Simulation summary

BeHgCuS$_{3}$ (Imm2) by DFT-PBEsol => computed energy band gap 0.00 eV
NbCo$_{5}$ (Cmmm), spins ferromagnetic by MS-PBEl => computed energy band gap 0.00 eV
NaHg (Pm-3m) by DFT-PBEsol => computed energy band gap 0.00 eV
Zr$_{2}$TiPt$_{4}$Si$_{4}$ (Immm), +2.4% uniaxial strain along [010] by DFT-HSE06 => computed energy band gap 0.00 eV
Ti5In4Ga (P4/mmm) by DFT-r2SCAN => computed energy band gap 0.00 eV
Ni$_{2}$Cu$_{7}$Sn$_{3}$ (Imm2) by DFT (LDA) => computed energy band gap 0.00 eV
TiHf$_{2}$VO$_{8}$ (C222) by WC => computed energy band gap 0.00 eV
LiTaS$_{3}$ (Pnma) by DFT-HSE06 => computed energy band gap 1.31 eV
In5GaSe8 (I-4), on the lattice of In5GaS8 by DFT-HSE06 => computed energy band gap 0.00 eV
Ag$_{9}$Al$_{5}$Ga (R3) by DFT-r2SCAN => computed energy band gap 0.00 eV
stannite Cu$_{2}$HgSnSe$_{4}$ (I-42m), +1.2% biaxial strain in the (001) plane by r2SCAN+D3(BJ) => computed energy band gap 0.00 eV [observed: unstrained Cu2HgSnSe4 (stannite, I-42m): band gap = 0.17 eV (300 K, direct)]
BaVO$_{3}$ (P-3m1) by DFT-HSE06 => computed energy band gap 0.00 eV